Simulation summary

Formula & Method & Remark & Binding energy of the free neutral atom to the sheet (positive if bound) [eV] \\
\hline
one Ni adatom on unsupported puckered single-layer GeSe & r2SCAN+rVV10 & the same atoms are lower as another defect; not checked against measurements & 3.56 \\
intralayer Pd interstitial in free-standing monolayer 2H-MoSe$_{2}$ & r2SCAN+rVV10 & the same atoms are lower as another defect; not checked against measurements & -0.51 \\
interstitial Co inside the layer in free-standing monolayer InSe & HSE & not checked against measurements & 1.69 \\
Au adatom on free-standing monolayer MoSi$_{2}$N$_{4}$ & HSE & not checked against measurements & 0.05 \\